[r2SCAN+U] FeVMoO7 (P-1, no. 2): computed energy band gap = 2.71 eV
[r²SCAN] La2Ge2Si (C2/m, no. 12): rigidity modulus = 36 GPa, elastic modulus = 92 GPa
[r2SCAN+rVV10] RaSrNI(01-15) surface (R-3m, no. 166) (remark: may be polar): specific surface energy = 0.47 J m-2
[the RPA on the volume (on r2SCAN's orbitals)] Th4NSe3 (Cmmm, no. 65): V_RPA = 23.96 Å³/atom
[r2SCAN+rVV10] alpha-Hg3S2Cl2: crystal density = 6.85 g/cm^3, energy above the lowest-energy combination of other phases = -61 meV per atom, cohesive energy E_c = 2.13 eV per atom; vs experiment: density = 6.8 g/cm³ (single crystal)
[r²SCAN] InAlO3 (R3c): rigidity modulus = 108 GPa, elastic modulus = 273 GPa
[r²SCAN] ZrTi5N6 (C2/m, no. 12): V/N = 9.9 Å³/atom
[r2SCAN+rVV10] FeVTe3 (P2_1/m, no. 11): total magnetic moment per atom = 0.00 Bohr magnetons per atom
[r²SCAN] RbBaSiO3(OH) (P2_1, no. 4): heat of formation = -2.55 eV per atom
[r2SCAN+U] TiVO4 (P-1, no. 2): heat of formation = -2.86 eV per atom
[HSE06 fit to orders] barium monoferrite (Cmc2_1, no. 36), transition: Néel: mean-field Néel temperature T_N from HSE06 energy mapping = 1297 K, paramagnetic Curie temperature θ_p by energy-mapping analysis with HSE06 = -1310 K, magnon band width W_mag (HSE06 fit to spin configurations) = 135 meV, magnon velocity from HSE06 energy mapping = 37.6 km/s
[r²SCAN] Pt2ThO6 (P-31m, no. 162), no spin: heat of formation = -1.76 eV per atom